Simulation summary

DFT-HSE06 gives a substitutional carbon impurity at the oxygen site paired with a substitutional zirconium impurity at the hafnium site in orthorhombic HfO2 (space group Pca21) (charge -1, spin 1/2, on the O site with 4 Hf at a mean 2.18 Å, about C1 symmetry, nucleus: O with 4 Hf at 2.12 to 2.27 Å, 2.53 Å from the atom with the most spin) (remark: this charge is never the stable one; the electron may be partly the host's own) a p-orbital spin population in the atom's PAW sphere of 0.049 electrons.

PBE0-D3(BJ)//ωB97X-D3(BJ) gives the gas-phase dissociative electron attachment e⁻ + Sb(SiMe3)Cl2 → Sb(SiMe3)Cl + Cl⁻ (remark: not checked against measurements) a thermochemical threshold at 0 K of -0.16 eV.

DFT-PBEsol gives N diffusion along the Σ5(310)[001] STGB in fcc Cu (remark: the same calculation in r2SCAN missed its lab check) a diffusion activation energy along [001], including any defect formation of 0.61 eV, a diffusion activation energy along [1-30], including any defect formation of 0.99 eV, a change in diffusion activation energy from bulk to boundary (direction of lowest activation energy) of -0.47 eV and a Qgb − Qv + E_seg (minimum over directions, E_seg < 0 for segregation) of -1.35 eV.

ωB97X-D3(BJ) predicts that the reactant complex of the gas-phase ligand exchange ScCp2Cl + AlH3 → ScHCpCl + AlH2Cp (singlet) has a d(Sc–C) for the bond broken by the reaction of 2.43 Å, a Sc-C MBO (bond broken on reaction) of 1.96, a d(Al–H) for the bond broken by the reaction of 1.66 Å, an Al-H MBO (bond broken on reaction) of 0.56, a Sc–H separation for the bond created by the reaction of 1.98 Å and a Mayer bond order for the scandium–hydrogen bond established in the course of the reaction of 0.39.

HSE06 ΔSCF on r2SCAN+rVV10 geometries predicts that a surface In atom (bonded to 3 P, and to S of the adsorbate; 0.5 Å below the adsorbate-free surface's top heavy atom) beside intact adsorbed H2S on clean InP(110) (adsorbate coverage of 0.68 per nm²) (remark: its lab check passed, but had no case like this; its calibration, in a metal, may not carry over) has an EB(In 3d5/2) (adsorbate-free surface E_vac = 0, calibrated to one experimental line) of 449.28 eV.

optB88-vdW//rev-vdW-DF2 gives H2 on MnP-type RhSi(011) (axes b < a < c), Si termination, precovered with 8.8 Cl per nm² (surface cell area 1.58 nm²) (remark: the same calculation in rev-vdW-DF2 missed its lab check on clean surfaces; it binds differently on the clean surface) a change in adsorption energy relative to the clean surface (positive = weaker binding) of -0.02 eV.

RPBE//rev-vdW-DF2 gives HCO* on Si-precovered Ni-terminated δ-Ni2Si(100) (cell axes ordered b < a < c, 15.3 Si per nm²) (surface cell area 1.05 nm²) (remark: the same calculation in rev-vdW-DF2 missed its lab check on clean surfaces) a formation energy referenced to gas-phase CH4, H2O and H2 of 1.66 eV and a change in adsorption energy relative to the clean surface (positive = weaker binding) of -0.34 eV.

harmonic transition-state theory on r2SCAN+rVV10//rev-vdW-DF2 predicts that the reaction C2H6* → 2 CH3* on Si-terminated Mo5Si3(110) (remark: the same calculation in rev-vdW-DF2 missed its lab check on barriers) has a log10 of the forward rate constant in s⁻¹ at 200 °C of -13.3, a log10 of the forward rate constant in s⁻¹ at 300 °C of -8.8, a log10 of the forward rate constant in s⁻¹ at 400 °C of -5.6, a 300 °C reverse rate constant per site at unit coverages, log10(k/s⁻¹) of -10.3 and a log10 of the reactive sticking coefficient at 300 °C of -20.4.

r2SCAN with half a core hole predicts that an O atom (neighbours Ga at 1.80 Å (which has 4 O), Ga at 1.92 Å (6 O), Zn at 1.95 Å (4 O)) in amorphous Ga-Zn oxide (Ga:Zn = 5:1) (defect-free, quenched sample 7, 1 eV broadening, energy scale calibrated to ZnO's measured peak) (remark: not checked against measurements; a learned potential made the glass) has an O K-edge XAS peak cross-section (1st of 2 peaks) of 0.85 Mb and an O K-edge absorption cross section at the 2nd of 2 peaks of 1.27 Mb.

optB88-vdW//rev-vdW-DF2 predicts that CH3CH(CH3)OH* → CH3C(CH3)OH* + H* on Ru(0001) precovered with 2.9 PF3/nm² (surface cell area 1.02 nm²) (remark: the same calculation in rev-vdW-DF2 missed its lab check on clean surfaces' barriers) has an activation energy from the adsorbed reactant of 0.93 eV and a TS energy shift, covered minus clean surface, gas-referenced of -0.25 eV.

r2SCAN+rVV10 gives the reaction Ga* + 3 F* + 2 HNMe2(g) → Ga vacancy + GaF(NMe2)2(g) + 2 HF(g) at a top Ga atom (originally bonded to 6 F) on GaF3(01-12) at its sixfold site (2.01 nm² cell) (remark: this method missed its lab check on which materials etch) an overall reaction energy per atom removed of 5.44 eV.

HSE06-D3(BJ)//r2SCAN+rVV10 predicts that a neutral Bi atom on Si's site in H/Si(001)-(2×1) with ε∥ = +3.0% (2.51 nm² surface cell) (remark: r2SCAN+rVV10 missed its lab check; its electronic state is in doubt) has a segregation energy to the 6th atomic layer from the 9th (negative = energetically favored) of -0.02 eV and a segregation energy from the 9th atomic layer to the surface layer, with the displaced H of that site given off as ½ H2, negative if favorable of -1.26 eV.

DFT-HSE06 gives a substitutional arsenic impurity at the silicon site paired with a missing silicon atom in 4H-SiC (one Si(h) and one Si(k) site, total magnetic moment 1 μB in charge state -2 and 0 μB in charge state -3, metastable configuration for charge -2) a generalised configuration coordinate offset ΔQ between the -2 and -3 charge states of 0.73 amu^½ Å and a max. atomic displacement, -2/-3 of 0.07 Å.

r2SCAN+rVV10 predicts that one Ne atom in amorphous MgSiO3 (at one cell's bottleneck, in a ring of 1 Mg, 4 Si and 5 O atoms, centred 1.77 Å from the nearest atom of the undisturbed glass, closest contact Ne to O 2.28 Å, at the transition state) (remark: a learned potential made the glass) has a rigid-host harmonic ω_max of the guest of 410 cm⁻¹ and a harmonic wavenumber ν̃ of the 2nd highest guest mode in a rigid glass matrix of 300 cm⁻¹.

DFT-HSE06 predicts that a substitutional nitrogen impurity at the oxygen site paired with a substitutional strontium impurity at the zirconium site in monoclinic ZrO2 (minimum-energy configuration at every charge state) (remark: not checked against measurements) has a formation energy change ΔE_form at the VBM for defect charge +3 and a -1.5% hydrostatic change in cell volume of 252 meV, a formation energy change ΔE_form at the VBM for defect charge +3 and a +1.5% hydrostatic change in cell volume of -289 meV, an E_form(ε_biax = -2%) − E_form(ε_biax = 0), (001) plane, q = +3, EF = EV of 236 meV, an E_form(ε_biax = +2%) − E_form(ε_biax = 0), (001) plane, q = +3, EF = EV of -502 meV, a formation energy change ΔE_form at the VBM for defect charge +3 (uniaxial stress ∥ [100], -1% strain) of 33 meV and a formation energy change ΔE_form at the VBM for defect charge +3 (uniaxial stress ∥ [100], +1% strain) of -65 meV.

r2SCAN+rVV10 on rescaled rev-vdW-DF2 geometries predicts that As_Ta in ε-TaN(10-11) (N termination, site depth 0.6 Å) (As moves off-site on relaxation) (remark: the same calculation in rev-vdW-DF2 missed its lab check on pure metals; metastable, as the impurity lies lower away from the site) has a formation energy of substitutional As at the Ta site relative to AsH3(g) − 3/2 H2(g) and Ta(s) of 1.08 eV.

r2SCAN+rVV10//rev-vdW-DF2 gives CoCp(CO)2 adsorbed on Co/Si-terminated CoSi(100) precovered with 5.1 CH3 per nm² (surface cell area 1.56 nm²) (remark: the same calculation in rev-vdW-DF2 missed its lab check on clean surfaces; the slab's lower magnetic state isn't used) an adsorbate binding energy (negative = attractive) of -1.87 eV and a change in adsorption energy relative to the clean surface (positive = weaker binding) of 0.63 eV.

LAK on r2SCAN geometries predicts that an O atom (bonded to 2 In and 2 Zn; 3.48 Å from the defect) at an O vacancy holding one H (charge +1; as H on metal; the missing O was bonded to 2 In and 2 Zn; nearest metals Zn at 2.0 Å, In at 2.1 Å, Zn at 2.1 Å, In at 2.5 Å and Zn at 2.9 Å) in a-InZnO (In:Zn = 1:2) (remark: such values missed their lab check; a learned potential made the glass; the sign means little, as η is near 1) has a ¹⁷O QCC (C_Q) of -1.87 MHz.

r2SCAN+rVV10 on rev-vdW-DF2 geometries predicts that an ordered monolayer of the phosphonic acid C4H11O3P (R-PO(OH)2 → RPO3H* + H*, R = butyl, H* on a surface anion) on bare rutile GeO2(110) (remark: this kind of calculation missed its lab check; sensitive to the slab's thickness; at one density or more, not every molecule is bonded to the surface; at one density or more, protons moved, so the layer isn't quite the equation's product; at one density or more, a proton has passed between the heads, so the equation gives their average form) has a packing density with the lowest energy per molecule among 2.8, 3.74 and 4.2 of 2.80 molecules/nm².

ωB97X-D3(BJ) predicts that the reactant complex of the gas-phase ligand exchange Ru(Me-amd)2(CO)2 + BCl3 → Ru(Me-amd)Cl(CO)2 + BCl2N(C(CH3)(NCH3))(CH3) (singlet; Me-amd: N,N'-dimethylacetamidinate) has a d(Ru–N) for the bond broken by the reaction of 2.08 Å, a Ru-N MBO (bond broken on reaction) of 0.74, a d(B–Cl) for the bond broken by the reaction of 1.84 Å, a B-Cl MBO (bond broken on reaction) of 1.12, a Ru–Cl separation for the bond created by the reaction of 3.64 Å and a Mayer bond order for the ruthenium–chlorine bond established in the course of the reaction of 0.03.

harmonic transition-state theory on r2SCAN+rVV10//rev-vdW-DF2 gives the reaction CH3OH* → CH3O* + H* on Mo(321) precovered with 10.8 F per nm² (1.11 nm² cell) (remark: the same calculation in rev-vdW-DF2 missed its lab check on clean surfaces' barriers) a log10 of the forward rate constant in s⁻¹ at 200 °C of 9.2, a log10 of the forward rate constant in s⁻¹ at 300 °C of 10.0, a log10 of the forward rate constant in s⁻¹ at 400 °C of 10.5 and a 300 °C reverse rate constant per site at unit coverages, log10(k/s⁻¹) of 0.5.

r2SCAN molecular dynamics predicts that a recoiling O atom in InGaZnO4 (layered, Ga/Zn-ordered structure, axes b < a < c, bonded to 2 Ga and 2 Zn, 182-atom cell at 0 K, kicked about 3° off [010], 33° from pointing at a bonded neighbour, on a line that passes 0.2 Å from the O atom 3.3 Å ahead) (remark: this method missed its lab check in oxides; may be off, as a trajectory didn't conserve energy well; may depend on the k-points and the cell's size; from the kinematics of one head-on collision with a free atom) has a minimum hydrogen ion kinetic energy to reach the recoil threshold for any stable defect of 73.5 eV, a minimum helium ion kinetic energy to reach the recoil threshold for any stable defect of 25.6 eV, a minimum boron ion kinetic energy to reach the recoil threshold for any stable defect of 17.0 eV, a minimum fluorine ion kinetic energy to reach the recoil threshold for any stable defect of 16.5 eV, a minimum argon ion kinetic energy to reach the recoil threshold for any stable defect of 20.1 eV and a minimum arsenic ion kinetic energy to reach the recoil threshold for any stable defect of 28.3 eV.

DFT-HSE06 gives a substitutional phosphorus impurity at the silicon site paired with a substitutional sulfur impurity at the oxygen site in α-quartz SiO2 (minimum-energy configuration at every charge state) (remark: the pair may not be bound; the supercell may bias an open shell's anisotropy; not checked against measurements) a dE_f/dε_∥ ((001) biaxial strain, tension positive, charge state +2, EF = E_VBM) of 19 meV/%, a strain sensitivity of the defect formation energy under [100] uniaxial tensile stress, signed minimum over orientations (q = +2, Fermi level at VBM) of -16 meV/% and an upper limit over orientations of the formation energy vs. tensile strain slope, uniaxial stress along [100], charge +2, Fermi energy at the valence band edge of 37 meV/%.

PBEsol on HSE06 geometries gives a substitutional germanium impurity at the aluminum site paired with a substitutional scandium impurity at the aluminum site in wurtzite AlN (space group P63mc) (q = 0, S = 1/2, approximately C1 symmetry) (remark: this charge is never the stable one) a sum of Al atomic spin populations of 0.18 electrons, a sum of Ge atomic spin populations of 0.22 electrons, a sum of N atomic spin populations of 0.43 electrons and a sum of Sc atomic spin populations of 0.18 electrons.

HSE06-D3(BJ)//r2SCAN+rVV10 predicts that the etch step (*N)Si(OH)3 + H2O(g) → *NH + Si(OH)4(g) (H2O breaking the last Si-N back bond; once the site has reacted with 2 H2O) on β-Si3N4(0001) with 6.0 OH and 6.0 NH per nm² (1.50 nm² cell) (remark: not checked against measurements; the reference surface relaxed to a lower form; the surface is metastable, as it has a lower form) has a pre-reaction adsorption energy (negative = favorable) of -0.62 eV, an overall reaction energy (isolated reactants to isolated products) of 0.04 eV, an energy of the adsorbed products relative to the separated reactants of -1.10 eV and a desorption energy E_des of the volatile product of 1.15 eV.

transition-state theory with Eckart tunneling on ωB97M-V//ωB97X-D3(BJ) predicts that the gas-phase ligand exchange SiF4 + BBr3 → SiBrF3 + BBr2F (remark: not checked against measurements) has a decadic logarithm of the fraction of reactive collisions in the infinite-pressure limit at 100 °C of -20.2, a decadic logarithm of the fraction of reactive collisions in the infinite-pressure limit at 200 °C of -17.0, a decadic logarithm of the fraction of reactive collisions in the infinite-pressure limit at 300 °C of -14.8 and a decadic logarithm of the fraction of reactive collisions in the infinite-pressure limit at 400 °C of -13.3.

rev-vdW-DF2 gives H at a subsurface interstitial site of Rh(100) (H adlayer at 10.4 at./nm² (6 at./cell), most weakly held atom buried at its energetically preferred site no more than 2.15 Å down, rest of the layer still on the surface) a perpendicular height of hydrogen measured from the outermost atoms of the clean surface of -1.73 Å, a r(H–nearest Rh) of 1.86 Å, a nearest-neighbor H–H distance between this atom and the rest of the layer of 3.08 Å and a partial charge on H from Bader analysis of -0.04 e.

ωB97M-V/SMD//B3LYP-D4 with no outer waters and a literature proton hydration energy predicts that the ionization equilibrium [TeO(C2H3O2)(OH)4]⁻ ⇌ H⁺ + [TeO2(C2H3O2)(OH)3]²⁻ in water (ligand, in any protonation state: acetate) (remark: this method missed its lab check; the method's mean absolute error on like measurements is 4.1 log units) has an acid dissociation constant (pKa) at 25 °C of 12.7 and a ΔrG° at 25 °C of 72.6 kJ mol⁻¹.

DFT-r2SCAN predicts that La on Al's site in NiAl (space group Pm-3m) (remark: not checked against measurements) has a defect formation energy of dissolved La, chemical potentials fixed by bulk La and bulk Al of 4.21 eV.

HSE06 on r2SCAN geometries predicts that a Ga atom (bonded to 4 O; 3.48 Å from the defect) at interstitial H (charge +1; as a hydroxyl; nearest metals Ga at 2.4 Å, Zn at 2.5 Å, Ga at 3.1 Å, Ga at 3.2 Å and Ga at 3.3 Å) in amorphous multicomponent oxide with In, Ga and Zn cations in a mole ratio of 1:4:1 (remark: such values missed their lab check; a learned potential made the glass; includes a lasting rearrangement of the glass) has a NQCC C_Q for Ga-71 of 23.2 MHz.

transition-state theory with Eckart tunneling on CCSD(T)//ωB97X-D3(BJ) predicts that the oxidative addition reaction RhCl3 + CH3CH2I → Rh(C2H5)Cl3I in the gas phase (remark: the same calculation in ωB97M-V missed its lab check on rates; a ground state's spin is unsure; needs a change of spin, so may be far slower; another path, which needs no crossing of spins, may set the rate; may be far slower at low pressure; backside and radical paths weren't searched; its basis overbinds saddles with such heavy atoms, so the barrier is probably too low) has a log10 of the triplet-channel high-pressure limiting rate coefficient in cm³ molecule⁻¹ s⁻¹ at 100 °C of -17.5, a log10 of the triplet-channel high-pressure limiting rate coefficient in cm³ molecule⁻¹ s⁻¹ at 200 °C of -16.8, a log10 of the triplet-channel high-pressure limiting rate coefficient in cm³ molecule⁻¹ s⁻¹ at 300 °C of -16.3 and a log10 of the triplet-channel high-pressure limiting rate coefficient in cm³ molecule⁻¹ s⁻¹ at 400 °C of -15.9.

DD-PBE0 on HSE06 geometries predicts that a substitutional fluorine impurity at the oxygen site paired with a substitutional titanium impurity at the hafnium site in tetragonal HfSiO4 (space group I41/amd) (charge 0, spin 1/2, about Cs symmetry, nucleus: Si with 4 O at 1.63 to 1.64 Å, 3.58 Å from the atom with the most spin) (remark: the isotropic part lacks core polarization) has an isotropic hyperfine constant a(²⁹Si) of -2.48 MHz and an anisotropic part b of the silicon-29 hyperfine interaction (where A∥ = a + 2b) of -0.46 MHz.